DFT results

We ran r²SCAN on Ir2SrGe2 [I4/mmm, no. 139] and found that its ħΩ_p is 4.0 eV, its square root of the mean-square Fermi velocity is 0.71 ×10⁶ m/s, its ω_log is 14 meV, its coupling-weighted RMS phonon energy is 17 meV, its product λ⟨ω²⟩ of electron-phonon coupling strength and mean-square phonon energy is 68 meV² and its phonon energy at which the cumulative electron-phonon coupling λ(ω) reaches half its total is 13 meV. We ran r²SCAN on PtSi2 [Pnnm, no. 58] and found that its ħΩ_p is 4.1 eV, its square root of the mean-square Fermi velocity is 0.54 ×10⁶ m/s, its N(EF) for both spins is 0.34 per eV per atom, its electron–phonon mass-enhancement parameter λ is 0.42, its electron–phonon transport coupling constant λtr is 0.42 and its phonon energy at which the cumulative transport electron-phonon coupling reaches half its total is 16 meV.